PBEsol predicts that CuF₆La [R3̄m, No. 166] (remark: doubtful) has a harmonic mean of the directional hole effective masses of 1.500 m_0.
r2SCAN predicts that In2GaAlO6 [Cm] (+0.5% biaxial strain in the (010) plane) (remark: doubtful) has a harmonic mean of the directional hole effective masses of 3.347 m_0.
PBEsol gives As₂CsGe₂K [P3m1, No. 156] (remark: doubtful: the gap is so narrow that the bands may be inverted) a harmonic mean of the directional hole effective masses of 0.214 m_0.
TASK predicts that CsO₈Sb₂Ta [C2/m, No. 12] (remark: doubtful) has a harmonic mean of the directional hole effective masses of 2.842 m_0.
LDA gives OZn [P3m1, No. 156] (under uniaxial strain of -1.2% in the [112̄0] direction) a harmonic mean of the directional hole effective masses of 0.470 m_0. Experimentally, unstrained OZn (wurtzite, P63mc) has a hole mass of 0.59 m_e.
r2SCAN predicts that Sr2GeS3 [C2/c] has a harmonic mean of the directional hole effective masses of 1.293 m_0.
WC gives AsAu₂Ba₄P [P2/m, No. 10] (remark: doubtful) a harmonic mean of the directional hole effective masses of 0.696 m_0.
rev-vdW-DF2 gives AlGaInTe₃ [Cm, No. 8] (under biaxial strain of +2.4% in the (001) plane, other dimensions fixed) a harmonic mean of the directional hole effective masses of 0.563 m_0, an E(ε) − E(0) of 6.518 meV/atom and an avg. in-plane stress (+ = tension) of 1.274 GPa.
mBJ gives BaMgO₆Sn₂ [R3, No. 146] a harmonic mean of the directional hole effective masses of 3.056 m_0.
TASK gives GeSe₂ [I4̄2d, No. 122] a harmonic mean of the directional hole effective masses of 0.644 m_0.
MS2 gives Li2SiSO6 [R3] a harmonic mean of the directional hole effective masses of 3.384 m_0.
r2SCAN gives Hg₃PbTe₄ [R3m, No. 160] (remark: doubtful: the gap is so narrow that the bands may be inverted) a harmonic mean of the directional hole effective masses of 0.151 m_0.
mBEEF predicts that SrMg2Bi2O8 [R-3] has a harmonic mean of the directional hole effective masses of 2.974 m_0.
PBEsol predicts that Cl₈Hg₂K₂Pd [C2/m, No. 12] (-1.5% equibiaxial strain in (100)) (remark: doubtful) has a harmonic mean of the directional hole effective masses of 2.493 m_0.
rev-vdW-DF2 gives AlCl₅H₂ [P1, No. 1] (remark: doubtful) a harmonic mean of the directional hole effective masses of 4.447 m_0.
TASK gives C₂₀H₁₀F₈O₄ [P1̄, No. 2] (remark: doubtful) a harmonic mean of the directional hole effective masses of 3.005 m_0.
r2SCAN gives Ag₃La₃Sb₄ [I4̄3d, No. 220] (at the lattice parameters of La₃Au₃Sb₄) a harmonic mean of the directional hole effective masses of 0.531 m_0.
r2SCAN+D3(BJ) gives C₂H₉N₁₁O₈ [C2/c, No. 15] (at p = 1 GPa) (remark: doubtful: two programs disagree under rVV10) a harmonic mean of the directional hole effective masses of 4.897 m_0.
rVV10 gives C6H16B2Cl4N2 [P-1] (+4.5% biaxial strain in the (001) plane, other dimensions held) (remark: doubtful) a harmonic mean of the directional hole effective masses of 4.247 m_0.
mBEEF predicts that Lu₂MoN₆W [R3, No. 146] has a harmonic mean of the directional hole effective masses of 0.930 m_0 and an optical transition energy (median) of 4.016 eV.
r2SCAN+D3(BJ) gives C₄₀H₄₂ [P1̄, No. 2] a harmonic mean of the directional hole effective masses of 3.780 m_0.
LDA predicts that C₈H₅BrN₂O₆ [P1̄, No. 2] (remark: doubtful) has a harmonic mean of the directional hole effective masses of 5.980 m_0.
LDA predicts that PdO2F2 [P-1] (+0.8% biaxial strain in the (100) plane) has a harmonic mean of the directional hole effective masses of 3.129 m_0.
r2SCAN gives Lu₂O₆PtZn [C2/m, No. 12] a harmonic mean of the directional hole effective masses of 1.597 m_0.